compound; system; theory; remark; Zr 3d5/2 core-level binding energy (CLBE, from the surface's pre-adsorption vacuum level, aligned to one measured peak) [eV]
bare monoclinic ZrO2(-111); "surface Zr atom (bonded to 6 O, and to N of the adsorbate; 0.8 Å below the adsorbate-free surface's top heavy atom) beside intact adsorbed SiMe2(NMe2)2, coverage 0.75 per nm²"; HSE06 ΔSCF on r²SCAN+rVV10 geometries; "its lab check passed, but had no case like this; its calibration, in a metal, may not carry over; less sure for a transition metal in a compound"; 186.62